Calculated properties

At the GGA-PBEsol level, Sc8Ta (space group I4/mmm) shows a DOS near EF (about ±0.4 eV) of 1.481 states/eV per atom.
At the evGW@r2SCAN level, a neutral Al-on-In antisite in InGa2AlAs4 (space group Pmm2, #25) (calculated in a cell of 32 atoms) shows a calculated largest eigenvalue gap in the neighborhood of the Fermi level of 1.458 eV and a calculated HOMO-LUMO gap of 1.458 eV.